Simulation summary

Task: estimate the r2SCAN+rVV10 result for CsRb2CaCl5 in Immm.
Answer: energy above hull 24 meV/atom, cohesive energy 3.73 eV/atom and density 2.81 g/cm³

Task: estimate the hybrid DFT (HSE06) result for Ag₄Bi₃InS₈ in #166.
Answer: calculated band gap 0.09 eV

Task: estimate the DFT (r2SCAN) result for La₂Ir₂Ga in #15.
Answer: mean Bader charge (La) 1.41 e, mean Bader charge (Ir) -1.39 e and mean Bader charge (Ga) -0.04 e

Task: estimate the r2SCAN with spin–orbit coupling result for C₄H₂P₂OCl₄ in #113.
Answer: valence spin splitting 0.00 meV and conduction spin splitting 0.00 meV

Task: estimate the DFT (r2SCAN) result for Ba₄Zn₅Al in #107.
Answer: mean Bader basin volume (Ba) 36.8 Å³, mean Bader basin volume (Zn) 31.4 Å³ and mean Bader basin volume (Al) 19.7 Å³

Q: What does r2SCAN+rVV10 give for rhodium(III) bromide in #12?
A: The bulk over shear modulus is 1.86, the longitudinal sound speed is 2.83 km/s, the transverse sound speed is 1.58 km/s, the mean sound speed is 1.76 km/s, the Debye temperature is 177 K and the minimum lattice thermal conductivity is 0.38 W/(m K).

Task: estimate the DFT (r2SCAN) result for SrCa4P8 in C2/m.
Answer: mean Bader basin volume (Sr) 18.6 Å³, mean Bader basin volume (Ca) 14.2 Å³ and mean Bader basin volume (P) 28.2 Å³

Q: What does r2SCAN+rVV10 give for Cs₂Si₂S₅ in #15?
A: The electrons per atom (filled shells, Cs 5p) is 6.0, the band centre from the valence band top (filled shells, Cs 5p) is -7.26 eV, the electrons per atom (filled shells, Si 3p) is 2.2, the electrons per atom (filled shells, S 3p) is 4.8 and the band centre from the valence band top (filled shells, S 3p) is -1.94 eV.

Q: What does r2SCAN+rVV10 give for Sc₄BiSb₂Te in #10?
A: The nearest neighbours (Sc–Sb) is 2.90 Å, the nearest neighbours (Sc–Bi) is 2.97 Å and the nearest neighbours (Sc–Te) is 2.98 Å.

Task: estimate the DFT (r2SCAN) result for Ca₂Ni₇ in #166.
Answer: states at the Fermi level 0.71 per eV per atom

Q: What does DFT (r2SCAN) give for CaLaCuSi3 in Fmmm?
A: The colour CIELAB (L*) is 72, the colour CIELAB (a*) is -3, the colour CIELAB (b*) is -1 and the colour CIELAB (C*) is 3.

Task: estimate the DFT (r2SCAN) result for La₂MgNi₃As₄ in #115.
Answer: field gradient Vzz (La) -1.64 ×10²¹ V/m², field gradient's asymmetry (La) 0.96, quadrupole coupling size (La) 8.17 MHz, highest NQR line (La) 1.58 MHz and field gradient Vzz (Mg) -0.01 ×10²¹ V/m²

Task: estimate the DFT (r2SCAN) result for Ca₂Ir₃PdGe₄ in #115.
Answer: volume 18.1 Å³ per atom

Task: estimate the r2SCAN+rVV10 result for LiTl₂RhCl₆ in #164.
Answer: electron mass (in the ab plane) 1.1 m_e and electron mass (along c) 7.2 m_e

Task: estimate the DFT (r2SCAN) result for TiMn₃Pt₁₂ in #123.
Answer: magnetisation 0.68 T and spin polarisation at Fermi level 18 %

Task: estimate the DFT (r2SCAN) result for Mg₂CuZn in #63.
Answer: energy of formation -0.13 eV per atom